DFT results

crystal & space group & functional & Neel temperature without 4f moments [K] & mean field temperature without 4f moments [K] & Curie Weiss temperature without 4f moments [K] & magnon bandwidth [meV] & fastest magnon speed [km/s] \\
\hline
Sr₂SmCu₂GaO₇ & Ima2, #46 & r2SCAN & 208 & 366 & -321 & 424 & 130 \\
SmCu3Fe4O12 & Im-3 & r2SCAN & 593 & 820 & -855 & 97 & 30 \\